lithium niobite (LiNbO2), +3% uniaxial strain along [11-20], other dimensions held
functional: DFT-PBEsol
lowest zone-centre optic mode frequency (negative when imaginary): 63.99 cm-1

rhombohedral Si4GeSn3 (space group R3)
functional: MACE-MPA-0 (machine-learned potential)
bulk modulus K: 47 GPa

Ta3ZrW2 (space group P4/mmm)
functional: DFT-PBEsol
cell volume per atom: 17.6 Å³/atom

tetragonal Ti2Pt2NiCuAl2 (space group P-4m2), at 2.5 GPa
functional: PET-OMat-S (machine-learned potential)
lowest zone-centre optic mode frequency (negative when imaginary): -32.57 cm-1

tetragonal AgCuIn4 (space group P4/mmm)
functional: DFT-PBEsol
cell volume per atom: 21.9 Å³/atom

trigonal BaCd2P2 (space group P-3m1)
functional: r2SCAN-L
cell volume per atom: 25.8 Å³/atom

rhombohedral Cd4N2BrI (space group R-3m)
functional: DFT-PBEsol
remark: without LO-TO splitting
highest optical phonon frequency at Γ: 354 cm-1

tetragonal YTiPO (space group P4/nmm)
functional: rMS-RPBEl
remark: doubtful: it includes the strain energy of another functional's geometry
ΔH_f: -2.08 eV per atom

tetragonal HfTaCu (space group P4/mmm)
functional: DFT-PBEsol
remark: without LO-TO splitting
highest optical phonon frequency at Γ: 177 cm-1

cubic PdAu2In (space group Fm-3m)
functional: PET-OMAD-S (machine-learned potential)
cell volume per atom: 17.1 Å³/atom

trigonal VWSe3Te (space group P3m1), on the lattice of NbWSe3Te
functional: r2SCAN+D3(BJ)
mean nearest-neighbor separation: 2.555 Å
average distance from the V site to its 6 nearest neighbors: 2.588 Å

rhombohedral Ga5As4Sb (space group R3m)
functional: SevenNet-0 (machine-learned potential)
remark: without LO-TO splitting
highest optical phonon frequency at Γ: 217 cm-1

orthorhombic Ca2RhCuGa (space group Imm2), at 2 GPa
functional: DFT-r2SCAN
cell volume per atom: 19.9 Å³/atom

tetragonal La2CuSiAl6 (space group P4mm)
functional: DFT-r2SCAN
ΔH_f: -0.46 eV per atom

hexagonal Fr6O2IBr (space group P-6m2)
functional: DFT-PBEsol
direction-averaged optical dielectric constant: 3.935
n_∞ (orientational average): 1.984

orthorhombic CoMo3 (space group Immm)
functional: LDA+SOC
mean density of states in a window of roughly ±0.2 eV centred on E_F: 1.241 states/eV per atom
largest on-site spin moment: 0.894 μ_B
highest atom-resolved orbital moment m_L in absolute value: 0.053 μ_B